First-principles data

Zn$_{6}$S$_{3}$Te$_{2}$Se in No. 5 by PBEsol => ΔH$_{f}$ -0.61 eV/atom
TiTaSi$_{2}$ in No. 10 by PET-MAD-S 1.6 (machine-learned potential) => ΔH$_{f}$ -0.16 eV/atom
Al$_{4}$PAs$_{2}$Sb in No. 82 by r2SCAN+rVV10 => ΔH$_{f}$ -0.52 eV/atom
Fe2Co3Ge in P-3m1 by vdW-DF-cx (remark: doubtful: it includes the strain energy of another functional's geometry) => ΔH$_{f}$ -0.10 eV/atom
Y$_{4}$Zr$_{2}$C$_{5}$N in No. 8 by r2SCAN => ΔH$_{f}$ -0.70 eV/atom
Sr$_{2}$Ag$_{2}$S$_{2}$Se in No. 12 by r2SCAN => ΔH$_{f}$ -1.42 eV/atom
Sc$_{2}$Zr$_{2}$CoNiZn$_{2}$ in No. 107 by HSE06 => ΔH$_{f}$ -0.27 eV/atom
GaAlAsSb in No. 160 by HSE06 (remark: doubtful: it includes the strain energy of another functional's geometry) => ΔH$_{f}$ -0.37 eV/atom
GaSbNAs in No. 31 by LDA => ΔH$_{f}$ 0.11 eV/atom
Sr$_{2}$Mg$_{2}$SiGe in No. 26 by PET-OMAD-S (machine-learned potential) => ΔH$_{f}$ -0.50 eV/atom
Cu$_{4}$Zn$_{2}$Si$_{2}$SeS$_{7}$ in No. 6 by r2SCAN => ΔH$_{f}$ -0.67 eV/atom
AgIBr$_{6}$ in No. 225 by LDA => ΔH$_{f}$ -0.33 eV/atom
ScCu4Ga in F-43m by MS2 => ΔH$_{f}$ -0.29 eV/atom
Y$_{2}$CrN in No. 166 by MS-B86bl => ΔH$_{f}$ -0.47 eV/atom
CaAu$_{5}$ in No. 216 by r2SCAN-L => ΔH$_{f}$ -0.42 eV/atom
TaCoRh in No. 12 by HSE06 => ΔH$_{f}$ -0.24 eV/atom
K$_{2}$BaSnI$_{6}$ in No. 146 by MACE-MPA-0 (machine-learned potential) => ΔH$_{f}$ -1.42 eV/atom
BaAg$_{2}$P$_{2}$ in No. 139 by MACE-MPA-0 (machine-learned potential) => ΔH$_{f}$ -0.48 eV/atom
CdScSe$_{2}$ in No. 166 by LDA => ΔH$_{f}$ -1.06 eV/atom
Nb$_{5}$W in No. 65 by PET-OMAD-S (machine-learned potential) => ΔH$_{f}$ 0.00 eV/atom
NaIrS$_{2}$ in No. 194 by r2SCAN => ΔH$_{f}$ -0.83 eV/atom
InAl$_{4}$N$_{2}$P$_{3}$ in No. 160 by BLYP => ΔH$_{f}$ -0.66 eV/atom
Ag$_{2}$SrGeCl$_{6}$ in No. 146 by LDA (remark: doubtful: it includes the strain energy of another functional's geometry) => ΔH$_{f}$ -1.25 eV/atom
MgMn$_{2}$O$_{3}$ in No. 12 by PBEsol => ΔH$_{f}$ -1.73 eV/atom
Na$_{2}$HgS$_{2}$ in No. 139 by N12 => ΔH$_{f}$ -0.67 eV/atom
Ag$_{3}$Cu in No. 139 by r2SCAN+SOC => ΔH$_{f}$ 0.09 eV/atom
Ge5Si3 in Cm by PBEsol => ΔH$_{f}$ 0.02 eV/atom
Nb$_{4}$InGa in No. 12 by RPA@r2SCAN (remark: doubtful: it includes the strain energy of another functional's geometry) => ΔH$_{f}$ -0.12 eV/atom
Ba$_{6}$HfO$_{8}$ in No. 225 by HSE06 => ΔH$_{f}$ -2.82 eV/atom
WMo in Fd-3m by RPA@r2SCAN => ΔH$_{f}$ 0.00 eV/atom
Cs$_{4}$Mg$_{2}$SnSi in No. 38 by SCAN (remark: doubtful: it includes the strain energy of another functional's geometry) => ΔH$_{f}$ -0.11 eV/atom
Ca2TeF2 in I4/mmm by HSE06 (remark: doubtful: it includes the strain energy of another functional's geometry) => ΔH$_{f}$ -3.14 eV/atom